Simulation summary

Within r2SCAN+rVV10, Co adatom on a free-standing h-BN monolayer with a 21.8° 5-7 grain boundary with B-B bonds (at its adsorption site for approach from above) is found to have a QTAIM charge of Co of 0.20 e, a Hirshfeld spin moment of Co of 2.55 μ_B, a total spin moment M_tot of 3 μ_B and a nearest-neighbour Co–B distance of 2.03 Å.
Co interstitial in carbon-doped oxide (SiCOH) with CH3:Si = 2:3 (charge state q = +2, lowest-energy site per supercell, averaged over supercells) was studied in r2SCAN (remark: the glass is a bond-switching model), where its QTAIM charge of Co equals 1.41 e and its total spin moment M_tot equals 3 μ_B.
Cobalt diffusion via vacancies in hexagonal molybdenum phosphide in P-6m2 (replacing phosphorus, with a phosphorus-site vacancy as its partner) was studied in r2SCAN, where its Q_Bader(Co), lowest-energy state equals -0.12 e, its μ(Co) in the lowest-energy state equals 1.86 μ_B, its relaxation volume in the lowest-energy state equals -4.4 Å³, its minimum Co-Mo distance in the ground state equals 2.49 Å and its minimum Co-P distance in the ground state equals 3.10 Å.
A surface Co atom (bonded to 9 Co, and to O and Mo of the adsorbate; 0.1 Å below the adsorbate-free surface's top heavy atom) beside the adsorbed product of the step MoO2Cl* → MoO2* + Cl* (earlier: MoO2Cl2 dissociates at its bond to Cl) on clean Co(0001) (at a coverage of 1.19/nm²) was studied in r2SCAN on r2SCAN+rVV10 geometries (remark: the product may have lower forms), where its Bader atomic charge q(Co) in the electronic ground state equals 0.06 e, its q_Bader(Co) with the core hole (hole charge included) equals -0.06 e, its ground-state μ_spin(Co) equals 1.82 μ_B and its Co local magnetic moment (spin part, with core hole) equals 0.48 μ_B.
Within r2SCAN+rVV10, one Co atom on free-standing monolayer 1H-WS2 with a vacancy of one W and all its six S neighbours (where it lands) is found to have a QTAIM charge of Co of 0.14 e, a Hirshfeld spin moment of Co of 2.35 μ_B, a total spin moment M_tot of 3 μ_B and a nearest-neighbour Co–W distance of 2.95 Å.
Within r2SCAN, diffusion of interstitial cobalt in hexagonal Ti2AlN in P63/mmc is found to have a Q_Bader(Co), lowest-energy state of -3.06 e, a μ(Co) in the lowest-energy state of 0.69 μ_B, a relaxation volume in the lowest-energy state of 8.2 Å³, a minimum Co-Al distance in the ground state of 2.18 Å and a minimum Co-Ti distance in the ground state of 2.58 Å.
The cobalt interstitial in cubic zirconium nitride in Fm-3m was studied in r2SCAN, where its q_Bader(Co) equals 0.15 e, its Co magnetic moment equals 0.0 μ_B, its defect relaxation volume equals 14.1 Å³, its shortest Co-N interatomic distance equals 2.03 Å and its shortest Co-Zr interatomic distance equals 2.25 Å.
Cobalt diffusion via vacancies in orthorhombic nickel monosilicide in Pnma (at a Ni lattice site with a paired Ni vacancy, cell axes ordered b < a < c) was studied in r2SCAN, where its Q_B(Co, TS) from Bader charge analysis equals -0.28 e, its transition-state cobalt magnetic moment equals 1.06 μ_B, its relaxation volume at the saddle point equals -1.8 Å³, its minimum Co-Si distance at the transition state equals 2.11 Å and its minimum Co-Ni distance at the transition state equals 2.56 Å.
Cobalt diffusion via vacancies in hexagonal ruthenium in P63/mmc (replacing ruthenium, with a ruthenium-site vacancy as its partner) was studied in r2SCAN, where its Q_B(Co, TS) from Bader charge analysis equals 0.17 e, its transition-state cobalt magnetic moment equals 1.65 μ_B, its relaxation volume at the saddle point equals -4.1 Å³ and its minimum Co-Ru distance at the transition state equals 2.38 Å.
Within r2SCAN on r2SCAN+rVV10 geometries, a surface Co atom (bonded to 7 Si, and to S of the adsorbate; 0.3 Å below the adsorbate-free surface's top heavy atom) beside intact adsorbed MeSH on clean CoSi2(111) surface with Si–Co–Si trilayer termination (at a coverage of 0.91/nm²) is found to have a Bader atomic charge q(Co) in the electronic ground state of -0.64 e and a q_Bader(Co) with the core hole (hole charge included) of -0.44 e.